Q: What does HSE give for the Ga_Sb–Vac_Sb pair in zinc-blende GaSb (space group F-43m, cubic) (energetically preferred configuration in each charge state) (remark: a charge isn't stable at this strain; not checked against measurements)?
A: The formation energy relative to the unstrained crystal at -2% biaxial strain in the (001) plane, most stable orientation, defect charge 0 is -360 meV, the formation energy relative to the unstrained crystal at +2% biaxial strain in the (001) plane, most stable orientation, defect charge 0 is 2 meV, the change in defect formation energy at -1% strain under uniaxial stress along [110] for charge state 0, most favorable orientation is -153 meV and the change in defect formation energy at +1% strain under uniaxial stress along [110] for charge state 0, most favorable orientation is -21 meV.